Calculated properties

1. HfO2:(Y,Ta) in the polar Pca2₁ phase, on 6.25% and 6.25% of cation sites respectively, (001) layer under equibiaxial strain of 0%, one Hf28Y2Ta2O64 special quasi-random cell, domain-wall-free switching through Pbcm with oxygen displaced across the cation layers: GGA-PBEsol (remark: the same calculation in r2SCAN+rVV10 missed its lab check; real films switch at far lower fields) intrinsic Ec from the steepest slope of the path (forward) 18.3 MV/cm, intrinsic coercive field for backward switching, from the steepest slope of the energy path 18.3 MV/cm
2. polar orthorhombic (Pca21) ZrO2 with Sr on 3.12% of the cation sites and Mo on 3.12% of the cation sites, stress-free, one quasi-random Zr30SrMoO64 cell, uniform polarization reversal through the tetragonal structure: GGA-PBEsol (remark: the same calculation in r2SCAN+rVV10 missed its lab check; real films switch at far lower fields) intrinsic Ec from the steepest slope of the path (forward) 7.6 MV/cm, intrinsic coercive field for backward switching, from the steepest slope of the energy path 7.2 MV/cm
3. Hf-substituted wurtzite AlN (cation-site fraction 6.25%) with compensating cation vacancies (cation-site fraction 2.08%), (0001) layer under equibiaxial strain of +2%, one Al44Hf3N48 special quasi-random cell, domain-wall-free polarity inversion through the h-BN-like layered structure: DFT-LDA (remark: the same calculation in r2SCAN+rVV10 missed its lab check; real films switch at far lower fields) intrinsic Ec from the steepest slope of the path (forward) 18.9 MV/cm, intrinsic coercive field for backward switching, from the steepest slope of the energy path 18.9 MV/cm
4. Ba-doped polar orthorhombic Hf0.5Zr0.5O2 (Pca2₁) with Ba on 3.12% of cation sites and charge-compensating vacancies on 1.56% of O sites, (001) layer under equibiaxial strain of -2%, one Zr16Hf15BaO63 special quasi-random cell, domain-wall-free switching with interchange of spacer and polar sublayers: r²SCAN (remark: the same calculation in r2SCAN+rVV10 missed its lab check; real films switch at far lower fields) intrinsic Ec from the steepest slope of the path (forward) 13.6 MV/cm, intrinsic coercive field for backward switching, from the steepest slope of the energy path 10.9 MV/cm
5. wurtzite-structure GaN containing 4.17 at.% beryllium and 4.17 at.% hafnium relative to total cations, zero stress, single Ga44Be2Hf2N48 SQS, homogeneous polarization switching via the nonpolar h-BN-like phase: r2SCAN+rVV10 (remark: this method missed its lab check; real films switch at far lower fields) intrinsic Ec from the steepest slope of the path (forward) 34.9 MV/cm, intrinsic coercive field for backward switching, from the steepest slope of the energy path 34.2 MV/cm
6. wurtzite ZnO with Be on 8.33% of the cation sites, (0001) film at 0% biaxial strain, one quasi-random Zn44Be4O48 cell, uniform polarization reversal through the layered hexagonal structure: r²SCAN (remark: the same calculation in r2SCAN+rVV10 missed its lab check; real films switch at far lower fields) intrinsic Ec from the steepest slope of the path (forward) 29.9 MV/cm, intrinsic coercive field for backward switching, from the steepest slope of the energy path 30.0 MV/cm
7. HfO2:(Y,V) in the polar Pca2₁ phase, on 9.38% and 9.38% of cation sites respectively, stress-free, one SQS (Hf26Y3V3O64), homogeneous switching, polar layers become spacers and spacers become polar: GGA-PBEsol (remark: the same calculation in r2SCAN+rVV10 missed its lab check; another path to the same state is lower; real films switch at far lower fields) intrinsic Ec from the steepest slope of the path (forward) 9.9 MV/cm, intrinsic coercive field for backward switching, from the steepest slope of the energy path 7.5 MV/cm
8. Tm-doped polar orthorhombic Hf0.5Zr0.5O2 (Pca2₁) with Tm on 12.5% of cation sites and charge-compensating vacancies on 3.12% of O sites, stress-free, one Hf14Zr14Tm4O62 SQS, homogeneous ferroelectric reversal, oxygen shifting across the cation planes via the Pbcm phase: GGA-PBEsol (remark: the same calculation in r2SCAN+rVV10 missed its lab check; real films switch at far lower fields) intrinsic Ec from the steepest slope of the path (forward) 24.3 MV/cm, intrinsic coercive field for backward switching, from the steepest slope of the energy path 29.6 MV/cm
9. polar orthorhombic (Pca21) ZrO2 with Mg on 6.25% of the cation sites and compensating vacancies on 3.12% of the O sites, (001) film at +2% biaxial strain, one quasi-random Zr30Mg2O62 cell, uniform polarization reversal through the tetragonal structure: GGA-PBEsol (remark: the same calculation in r2SCAN+rVV10 missed its lab check; the tetragonal structure is distorted; real films switch at far lower fields) intrinsic Ec from the steepest slope of the path (forward) 6.1 MV/cm, intrinsic coercive field for backward switching, from the steepest slope of the energy path 6.9 MV/cm
10. polar orthorhombic HfO2 (S.G. 29, Pca21), 3.12% O site vacancies, uncompensated, (001) film at +2% biaxial strain (Hf32O62 cell), uniform switching through the Pbcm phase, oxygen moving across the cation layers: r2SCAN+rVV10 (remark: this method missed its lab check; real films switch at far lower fields) intrinsic Ec from the steepest slope of the path (forward) 14.8 MV/cm, intrinsic coercive field for backward switching, from the steepest slope of the energy path 14.8 MV/cm
11. Hf0.5Zr0.5O2 (polar orthorhombic, Pca2_1) co-doped with La on 3.12% and Gd on 3.12% of cation sites, with charge-compensating vacancies on 1.56% of the O sublattice, stress-free, one Hf15Zr15LaGdO63 SQS, homogeneous ferroelectric reversal, oxygen shifting across the cation planes via the Pbcm phase: r²SCAN (remark: the same calculation in r2SCAN+rVV10 missed its lab check; real films switch at far lower fields) intrinsic Ec from the steepest slope of the path (forward) 16.9 MV/cm, intrinsic coercive field for backward switching, from the steepest slope of the energy path 17.2 MV/cm
12. polar orthorhombic (Pca21) HfO2 with Sc on 6.25% of the cation sites and H on 3.12% of the anion sites, stress-free, one quasi-random Hf30Sc2O62H2 cell, uniform polarization reversal with the polar and spacer layers swapping roles: r2SCAN+rVV10 (remark: this method missed its lab check; another path to the same state is lower; real films switch at far lower fields) intrinsic Ec from the steepest slope of the path (forward) 18.8 MV/cm, intrinsic coercive field for backward switching, from the steepest slope of the energy path 15.8 MV/cm
13. polar orthorhombic Pca21 phase of HfO2 with selenium on 1.56% of the anion sites, Hf32O63Se simulation cell under stress-free conditions, homogeneous 180° switching through the Pbcm structure with oxygen crossing the metal-atom planes: DFT-LDA (remark: the same calculation in r2SCAN+rVV10 missed its lab check; real films switch at far lower fields) intrinsic Ec from the steepest slope of the path (forward) 16.4 MV/cm, intrinsic coercive field for backward switching, from the steepest slope of the energy path 16.3 MV/cm
14. wurtzite-structure AlN containing 16.7 at.% calcium and 16.7 at.% zirconium relative to total cations, (0001) layer under equibiaxial strain of +3%, one Al32Ca8Zr8N48 special quasi-random cell, domain-wall-free polarity inversion through the h-BN-like layered structure: r²SCAN (remark: the same calculation in r2SCAN+rVV10 missed its lab check; real films switch at far lower fields) intrinsic Ec from the steepest slope of the path (forward) 18.0 MV/cm, intrinsic coercive field for backward switching, from the steepest slope of the energy path 17.7 MV/cm
15. Sn-alloyed polar Pca2₁ ZrO2 with Sn on 6.25% of cation sites, (001) layer under equibiaxial strain of 0%, one Zr30Sn2O64 special quasi-random cell, domain-wall-free switching through Pbcm with oxygen displaced across the cation layers: DFT-LDA (remark: the same calculation in r2SCAN+rVV10 missed its lab check; real films switch at far lower fields) intrinsic Ec from the steepest slope of the path (forward) 14.1 MV/cm, intrinsic coercive field for backward switching, from the steepest slope of the energy path 14.1 MV/cm
16. HfO2:(Sc,Mo) in the polar Pca2₁ phase, on 12.5% and 6.25% of cation sites respectively, stress-free, one Hf26Sc4Mo2O64 SQS, homogeneous ferroelectric reversal, oxygen shifting across the cation planes via the Pbcm phase: r²SCAN (remark: the same calculation in r2SCAN+rVV10 missed its lab check; real films switch at far lower fields) intrinsic Ec from the steepest slope of the path (forward) 19.5 MV/cm, intrinsic coercive field for backward switching, from the steepest slope of the energy path 19.4 MV/cm
17. HfO2:(Sc,Mo) in the polar Pca2₁ phase, on 6.25% and 3.12% of cation sites respectively, fully relaxed, one Hf29Sc2MoO64 SQS, uniform switching through the tetragonal P4_2/nmc structure: r2SCAN+rVV10 (remark: this method missed its lab check; real films switch at far lower fields) intrinsic Ec from the steepest slope of the path (forward) 16.0 MV/cm, intrinsic coercive field for backward switching, from the steepest slope of the energy path 15.9 MV/cm
18. Sr-doped polar orthorhombic Hf0.75Zr0.25O2 (Pca2₁) with Sr on 6.25% of cation sites and charge-compensating vacancies on 3.12% of O sites, fully relaxed, one Hf23Zr7Sr2O62 SQS, uniform switching through the tetragonal P4_2/nmc structure: r²SCAN (remark: the same calculation in r2SCAN+rVV10 missed its lab check; the tetragonal structure is distorted; real films switch at far lower fields) intrinsic Ec from the steepest slope of the path (forward) 13.8 MV/cm, intrinsic coercive field for backward switching, from the steepest slope of the energy path 8.2 MV/cm
19. Mg-doped wurtzite ZnS with Mg on 16.7% of cation sites, zero stress, single Zn40Mg8S48 SQS, homogeneous polarization switching via the nonpolar h-BN-like phase: r²SCAN (remark: the same calculation in r2SCAN+rVV10 missed its lab check; real films switch at far lower fields) intrinsic Ec from the steepest slope of the path (forward) 30.3 MV/cm, intrinsic coercive field for backward switching, from the steepest slope of the energy path 30.5 MV/cm
20. HfO2:(Al,V) in the polar Pca2₁ phase, on 3.12% and 3.12% of cation sites respectively, stress-free, one Hf30AlVO64 SQS, homogeneous ferroelectric reversal, oxygen shifting across the cation planes via the Pbcm phase: DFT-LDA (remark: the same calculation in r2SCAN+rVV10 missed its lab check; real films switch at far lower fields) intrinsic Ec from the steepest slope of the path (forward) 16.0 MV/cm, intrinsic coercive field for backward switching, from the steepest slope of the energy path 15.8 MV/cm